{"formula": "Ti4Mo3", "sg": "Cm", "case": "(0 1 0)-oriented surface, 7.9 Å slab", "xc": "PBEsol", "workfunction [eV]": 3.62}
{"formula": "Ba2Al7Ge", "sg": "P-4m2", "case": "Pb_Al defect (site 3 of 5), sublattice concentration 1/28", "xc": "PBEsol", "density of states within about 0.4 eV of the Fermi energy [states/eV per atom]": 0.297}
{"formula": "WV2IrO8", "sg": "Imm2", "xc": "PBEsol", "density of states within about 0.4 eV of the Fermi energy [states/eV per atom]": 0.355, "spin polarisation of the electronic states near the Fermi level [%]": 55.96, "maximum atom-resolved spin moment [μ_B]": 0.970}
{"formula": "HfZr2Cu", "sg": "P4/mmm", "xc": "PBEsol", "cell volume per atom [Å³ per atom]": 19.3}
{"formula": "BaMg4GeSi2", "sg": "P4/mmm", "xc": "mBEEF", "density of states within about 0.4 eV of the Fermi energy [states/eV per atom]": 0.126}
{"formula": "BaAg2SiSe2Te2", "sg": "C2", "case": "(100) surface, 7.3 Å film", "xc": "HSE06", "CBM depth below vacuum [eV]": 3.32}
{"formula": "ZrVMn4", "sg": "F-43m", "case": "neutral vanadium on the zirconium site, 24-site supercell", "xc": "PBEsol+DMFT", "largest paramagnetic-state d-shell local moment at long times [μ_B]": 1.334, "largest instantaneous d-shell moment m_inst [μ_B]": 2.465}
{"formula": "Mn2FeAs", "sg": "F-43m", "case": "(110) surface, 4.0 Å film", "xc": "HSE06", "calculated band gap E_g [eV]": 0.00}